Simulation summary

Pd substituting for Al at the (112)[1-10] symmetric tilt grain boundary in θ-CuAl2 (substituting on the most compressed Al site, one solute atom per 0.83 nm²) was studied in r2SCAN (remark: not checked against measurements), where its energy change on moving the solute from a substitutional site in bulk CuAl$_2$ to the segregation site equals -0.75 eV.
Within HSE06 on r2SCAN geometries, an In atom (bonded to 4 O; to 5 O without the defect; 2.45 Å from the defect) at an O vacancy holding one H (charge +1; as H on metal; the missing O was bonded to 3 In and 1 Ga; nearest metals In at 2.3 Å, In at 2.4 Å, Ga at 2.4 Å, In at 2.5 Å and Ga at 2.8 Å) in amorphous mixed oxide of indium, gallium and zinc in the atomic proportions 2:3:1 (remark: such values missed their lab check, which had only other elements; a learned potential made the glass; the sign means little, as η is near 1) is found to have a ¹¹⁵In quadrupolar coupling constant C_Q of -82 MHz.
Within r2SCAN, the $\mathrm{V_{O}}$–$\mathrm{Al_{Ti}}$ center in rutile TiO$_2$ [P4$_2$/mnm] (charge +1, atom: Ti with 5 O at 1.77 to 1.97 Å, 2.2 Å from the defect) is found to have a ground-state Bader charge of Ti of 2.27 e and a Δq$_{Bader}$(Ti) relative to the pristine bulk of -0.07 e.
Si3Ge (P-4m2) with Te on 1.04% of the Si sites (3.8×10²⁰ cm⁻³) (ordered alloy, periodic array of neutral dopants, site beside 2 Si and 2 Ge, at the undoped r2SCAN lattice, site symmetry mm2, no spin-orbit coupling) was studied in LAK on r2SCAN geometries (remark: not checked against measurements; another form is close in energy, and other methods may prefer it; its carriers are neither clearly free nor bound), where its electron–dopant scattering potential (rms matrix element × cell volume) for states 0.57 Å⁻¹ apart and 0.21 eV from the band edge equals 23 eV Å³.
the first intermediate in the aqueous cleavage of the Sn-O bond of Sn(OH)3-OSn(OH)3 (a cluster model of SnO2) by HF2⁻ (no further explicit waters, etchant at 1 mol/L, a path on which the metal first binds the new group; at this point: with the bond whole and a new group other than water on the metal) was studied in B3LYP-D4/C-PCM, where its internuclear distance of the scissile Sn–O bond to the leaving group equals 1.993 Å, its d(Sn–F) of the new bond equals 2.030 Å and its angle subtended at the central atom by the added group and the leaving group equals 90 deg.
ZB GaN containing 12.5% magnesium and 4.17% molybdenum (cation basis) (stress-free, Ga$_{40}$Mg$_6$Mo$_2$N$_{48}$ SQS supercell, one configuration) was studied in HSE06 on r2SCAN+rVV10 geometries (remark: not checked against measurements), where its E − E$_{wz}$ equals 22.6 meV per formula unit.
$\mathrm{P_{i}}$ in PtAl$_2$ [Fm$\bar{3}$m] (most stable site, P replaces Pt and kicks it off its lattice site, P bonded to 8 Al, displaced Pt off-lattice, P from PH$_3$ releasing H$_2$) was studied in r2SCAN (remark: not checked against measurements; the lowest interstitial has a host atom off its site, which may take a high barrier to reach; in the undisturbed crystal it would dissolve less, bind to vacancies much more strongly and perhaps move faster), where its dissolution energy neglecting zero-point vibrations equals 0.07 eV and its E$_{sol}$ (with ZPE) equals -0.13 eV.
A C atom (in a molecule with no bond to the surface; bonded to 3 H and Si; one of 6 alike) of intact adsorbed SiMe3(NHSiMe3) on α-Al$_2$O$_3$ (0001) (hydroxylated, bridging OH: 15.3 nm⁻²) (coverage 0.73 × 10¹⁴ cm⁻²) was studied in r2SCAN ΔSCF on r2SCAN+rVV10 geometries (remark: its lab check passed, but had no case like this), where its E$_B$(C 1s) (adsorbate-free surface E$_{vac}$ = 0, calibrated to one experimental line) equals 288.45 eV.